Computed values

## half-Heusler NiSbY
HSEsol results
heat of formation: -1.12 eV/atom

## BaNi2Fe2N4 (space group P21/m)
DFT (r2SCAN) results
heat of formation: -0.27 eV/atom

## Ag₃AlP₂ (space group No. 4)
r²SCAN+rVV10 results
heat of formation: -0.18 eV/atom

## YMo2N3 (space group P-62m)
DFT (r2SCAN) results
heat of formation: -1.00 eV/atom

## AlRu₃Sb₄ (space group No. 31)
r²SCAN+rVV10 results
heat of formation: -0.32 eV/atom

## Rh2GeS5 (space group C2)
r²SCAN+rVV10 results
heat of formation: -0.51 eV/atom

## GaSi₂V (space group No. 129)
DFT (r2SCAN) results
heat of formation: -0.14 eV/atom

## AuGa₃O₆ (space group No. 10)
r²SCAN+rVV10 results
heat of formation: -1.61 eV/atom

## RhSbSi (space group No. 129)
r²SCAN+rVV10 results
heat of formation: -0.33 eV/atom

## CdI2-type titanium(IV) telluride
r²SCAN+rVV10 results
heat of formation: -0.83 eV/atom
experimental value: formation enthalpy -50.9 kcal/mol, or -0.736 eV/atom

## CdSb₂ (space group No. 141)
r²SCAN+rVV10 results
heat of formation: 0.04 eV/atom

## Al₂CuGaN₅P (space group No. 1)
DFT (r2SCAN) results
heat of formation: -0.87 eV/atom